Computed values

r2SCAN+rVV10 gives a surface Al atom (bonded to 3 O, and to Cl of the adsorbate; 0.4 Å above the adsorbate-free surface's top heavy atom) beside reacted BCl3 (split into BCl2 (on Al and O) and Cl (on Al)) on clean α-Al2O3(0001) (adsorbate coverage of 0.73 per nm²) (remark: other products may be lower) a shortest bond length Al-O of 1.70 Å, a longest bond length Al-O of 1.81 Å and a bond length Al-Cl (to the adsorbate) of 2.27 Å.